slab model of the orthorhombic Pca21 Hf0.5Zr0.5O2 (101) surface (free-standing, 8 cation layers), P ∥ c, alternating Hf/Zr planes, 1 × (NH2⁻ on the P+ face, H⁺ on the P− face) adsorbed per 37 Å²
functional: r²SCAN+rVV10
remark: not checked against measurements
average M–O_2c bond length on the negative polar face: 1.98 Å
average Bader charge of O bonded to 2 cations at the negative polar face: -1.24 e
average M–O_3c bond length on the negative polar face: 2.15 Å
average Bader charge of O bonded to 3 cations at the negative polar face: -1.32 e
mean metal–OH distance for OH bonded to 2 metal atoms at the negative polar face: 2.23 Å
average Bader charge q_B of OH bridging 2 cations on the negatively polarised face: -0.71 e

unsupported 2-cation-layer ZrO2 (001) slab cleaved from the monoclinic P21/c phase, bare surfaces
functional: r²SCAN+rVV10
remark: not checked against measurements; it may have no barrier to the lower form; only metastable
mean bond length of surface oxygen with 2 cation neighbours: 2.03 Å
average Bader charge of 2-fold coordinated surface O: -1.25 e
mean bond length of surface oxygen with 3 cation neighbours: 2.10 Å
average Bader charge of 3-fold coordinated surface O: -1.33 e
mean bond length of surface oxygen with 4 cation neighbours: 2.23 Å
average Bader charge of 4-fold coordinated surface O: -1.36 e

6-cation-layer free-standing (100) slab of α-PbO2-structured TiO2 (Pbcn), indices defined for lattice constants 4.5, 5.5, 4.9 Å, nothing adsorbed
functional: r²SCAN+rVV10
remark: not checked against measurements
mean bond length of surface oxygen with 2 cation neighbours: 1.82 Å
average Bader charge of 2-fold coordinated surface O: -1.04 e
mean bond length of surface oxygen with 3 cation neighbours: 1.96 Å
average Bader charge of 3-fold coordinated surface O: -1.19 e

slab model of the orthorhombic Pca21 HfO2 (111) surface (free-standing, 3 cation layers), c as the polar axis, 1×2 slab, 1 O²⁻ removed from the negative side and placed on the positive side in each 90 Å² cell
functional: r²SCAN+rVV10
remark: not checked against measurements
⟨M–O⟩ bond length of 2-coordinated O at the positive polar (P⁺) termination: 2.04 Å
average Bader charge of 2-fold coordinated O on the positive polar surface: -1.28 e
⟨M–O⟩ bond length of 3-coordinated O at the positive polar (P⁺) termination: 2.15 Å
average Bader charge of 3-fold coordinated O on the positive polar surface: -1.32 e
⟨M–O⟩ bond length of 4-coordinated O at the positive polar (P⁺) termination: 2.19 Å
average Bader charge of 4-fold coordinated O on the positive polar surface: -1.34 e

isolated slab of 4 cation layers cleaved from bulk rutile GeO2 (P42/mnm) along the (110) plane, bare surfaces
functional: r²SCAN+rVV10
remark: not checked against measurements
mean bond length of surface oxygen with 2 cation neighbours: 1.79 Å
average Bader charge of 2-fold coordinated surface O: -1.21 e
mean bond length of surface oxygen with 3 cation neighbours: 1.91 Å
average Bader charge of 3-fold coordinated surface O: -1.27 e

a free-standing (001) film of 4 cation layers cut from β (C2/m) Ga2O3, indexed on a 12.2 × 3.0 × 5.8 Å cell, bare
functional: r²SCAN+rVV10
remark: not checked against measurements; it may have no barrier to the lower form; only metastable
⟨M–O⟩ bond length of 2-coordinated O at the higher-vacuum-level termination: 1.76 Å
average Bader charge of 2-fold cation-coordinated oxygen at the higher-vacuum-level surface: -1.22 e
⟨M–O⟩ bond length of 3-coordinated O at the higher-vacuum-level termination: 1.94 Å
average Bader charge of 3-fold cation-coordinated oxygen at the higher-vacuum-level surface: -1.25 e
⟨M–O⟩ bond length of 4-coordinated O at the higher-vacuum-level termination: 2.06 Å
average Bader charge of 4-fold cation-coordinated oxygen at the higher-vacuum-level surface: -1.30 e

a free-standing (101) film of 4 cation layers cut from rutile (P42/mnm) SnO2, bare
functional: r²SCAN+rVV10
remark: not checked against measurements
mean bond length of surface oxygen with 2 cation neighbours: 1.99 Å
average Bader charge of 2-fold coordinated surface O: -1.20 e
mean bond length of surface oxygen with 3 cation neighbours: 2.12 Å
average Bader charge of 3-fold coordinated surface O: -1.26 e